Simulation summary

Formula  Case  Theory  Remark  Result
F-atom loss on electron ionization of gaseous FCN (products: CN⁺ + F + 2 e⁻)  parent molecule: cyanogen fluoride  ωB97M-V//ωB97X-D3(BJ)  -  thermochemical threshold energy at 0 K 19.35 eV
O-vacancy defect near the interface of an amorphous SiO₂ film on amorphous InGaZnO₄  5.9 Å into the amorphous SiO2 from interface 2, total charge 0, reaction: Si-Si + H2O → Si-OH + H-Si  HISS  one path at one site in one model; not checked against measurements  forward barrier 2.09 eV; reverse barrier 2.08 eV; reaction energy (final less initial state) 0.00 eV
clean TiN (100) facet  reaction [CHO2]* + Ru(tmm)(CO)3 → [CHO2]Ru(tmm)(CO)2* + CO (Ru(tmm)(CO)3 = tricarbonyl(trimethylenemethane)ruthenium) at a full inhibitor layer of HCOOH (bound by HCOOH → CHO2* + ½ H2; 5.6 per nm²), at a gas pressure of 10 Pa, in a 1.78 nm² simulation cell  transition-state theory on rev-vdW-DF2//r2SCAN+rVV10  not checked against measurements; from a constrained structure, not a true saddle; with estimated vibrations  log10 of the net rate per site in s⁻¹, ignoring competing reactions (150 °C) -24.4; log10 of the net rate per site in s⁻¹, ignoring competing reactions (250 °C) -19.9; log10 of the net rate per site in s⁻¹, ignoring competing reactions (350 °C) -16.7
the gas-phase ion-pair formation e⁻ + W(NO) → W⁺ + NO⁻ + e⁻  -  ωB97M-V//ωB97X-D3(BJ)  not checked against measurements; unsure, as CCSD(T) disagrees; a ground state's spin is unsure; spin-contaminated  thermochemical threshold energy at 0 K 10.14 eV
gaseous IrCl2Br2  name: dibromodichloroiridium  B2GP-PLYP-D3(BJ)//ωB97X-D3(BJ)  not checked against measurements; a ground state's spin is unsure  vertical ionization energy 9.00 eV; adiabatic ionization energy 8.78 eV; vertical electron affinity 3.38 eV; adiabatic electron affinity 4.30 eV
the gas-phase dissociative ionization e⁻ + Si(O)MeCl → SiOCl⁺ + CH3 + 2 e⁻  -  B2GP-PLYP-D3(BJ)//ωB97X-D3(BJ)  not checked against measurements  thermochemical threshold energy at 0 K 12.84 eV
the gas-phase oxidative addition Ru(CO)4 + CH4 → RuH(CH3)(CO)4  -  CCSD(T)//ωB97X-D3(BJ)  the same calculation in ωB97M-V missed its lab check on transition metals' reaction enthalpies  reaction enthalpy at 298 K -31.1 kJ/mol
amorphous Ga₂O₃  O atom (neighbours Ga at 1.85 Å (which has 4 O), Ga at 1.89 Å (5 O), Ga at 2.04 Å (5 O); 2.37 Å from the defect) at an O vacancy (charge +2; the missing O was bonded to 3 Ga; nearest metals Ga at 2.1 Å, Ga at 2.1 Å, Ga at 2.3 Å, Ga at 2.7 Å and Ga at 3.1 Å)  HSE06 ΔSCF on r2SCAN geometries  not checked against measurements; a learned potential made the glass; without the cell's charged background, about 0.2 eV higher per unit of positive charge  core-level O 1s binding-energy shift (relative to its element's mean in the defect-free film) 0.23 eV